Computed values

low-density amorphous InGaZnO4 (4.75 g/cm³), O atom (bonded to 2 In and 1 Zn; 2.64 Å from the defect) at interstitial H (charge -1; as H on metal; nearest metals In at 1.9 Å, In at 2.1 Å, In at 2.8 Å, In at 2.8 Å and Zn at 2.9 Å)
functional: LAK on r2SCAN geometries
remark: such values missed their lab check; a learned potential made the glass; the structure isn't a minimum in HSE06; usually not the lowest form at this charge
electric quadrupole coupling constant C_Q of the O-17 nucleus: 4.54 MHz

amorphous In-Ga-Zn oxide (In:Ga:Zn = 1:1:2), O atom (bonded to 1 In, 1 Ga and 1 Zn at 1.89 to 2.08 Å), defect-free, quenched sample 5
functional: HSE06 on r2SCAN geometries
remark: such values missed their lab check; a learned potential made the glass; the sign means little, as η is near 1
electric quadrupole coupling constant C_Q of the O-17 nucleus: 4.42 MHz

a-InGaZnO (In:Ga:Zn = 1:3:6), O atom (bonded to 2 Ga and 1 Zn; 3.32 Å from the defect) at an O vacancy (charge 0; the missing O was bonded to 1 In and 2 Zn; nearest metals Zn at 1.6 Å, Zn at 1.7 Å, In at 1.9 Å, Zn at 3.0 Å and Zn at 3.0 Å)
functional: r2SCAN
remark: such values missed their lab check; a learned potential made the glass
electric quadrupole coupling constant C_Q of the O-17 nucleus: 5.21 MHz
quadrupole asymmetry parameter η: 0.78